Simulation summary

| Crystal | Symmetry | Functional | Result |
|---|---|---|---|
| ZnIn2CrCl6 | Cm, No. 8 | r²SCAN+U+rVV10 | effective hole mass parallel to b 19 mₑ; hole eff. mass (6° from a) 30 mₑ |
| CsCaAsO4 | P2_1/m, No. 11 | r2SCAN meta-GGA | effective hole mass parallel to b 2.4 mₑ; hole eff. mass (2° from a) 18 mₑ |